Calculated properties

| crystal | symmetry | system | method | total spin magnetic moment of the cell [Bohr magnetons] | max. atomic spin moment m_s [Bohr magnetons] |
|---|---|---|---|---|---|
| MnTiVSe₄ | No. 1 | zirconium substitutional on titanium (Zr_Ti), 1 in 4 | r2SCAN+rVV10 | 0.000 | 4.401 |